Formula; Space group; System; Theory; Remark; Result
2H-molybdenum(IV) sulfide; P6_3/mmc; tungsten-selenium pair (W_Mo–Se_S); HSE06; -; total spin moment for q = 0 0 Bohr magnetons
BaCuScS3; Cmcm; (100) facet, BaCuScS3-terminated, with BaCuScS3 beneath; r2SCAN; -; average surface stress (f_xx + f_yy)/2 (positive in tension) 0.5 N/m
AgxCu1−xInSe2 (x = 0.375); I-42d; randomly mixed alloy; r2SCAN+rVV10; -; "alloy formation energy relative to the end members 4.9 meV per atom; enthalpic interaction parameter 0.083 eV per shared site; ρ 5.77 g cm⁻³; relative excess volume V^E/V_Vegard -0.2 %"
monoclinic hafnium dioxide; P2_1/c; yttrium-tungsten pair (Y_Hf–W_Hf); r2SCAN; -; "donor level (+1/0) above E_v 2.48 eV; acceptor level (0/−1) above E_v 3.03 eV; double acceptor level (−1/−2) above E_v 4.45 eV"
titanium disulphide; P-3m1; -; r2SCAN+rVV10; -; "layer thickness between outermost atomic planes 2.81 Å; monolayer strain on release from the crystal 0.0 %; interlayer d-spacing of the bulk 5.74 Å; distance of closest approach between atoms of different layers 3.53 Å"
gallium mononitride; -; migration of the cobalt interstitial, wurtzite, charge state +2, unpaired electrons: 3; RPA+ on HSE06's orbitals; this method missed its lab check; migration energy barrier E_m within the (0 0 1) plane 1.38 eV
C5H6AgN3O3; P1; -; HSE06; -; calculated monolayer band gap 3.78 eV
Ba5Sb4; Cmce; neutral Ba vacancy, site 4a at 0 0 0, Ba-rich; r2SCAN+rVV10; -; E_form 3.19 eV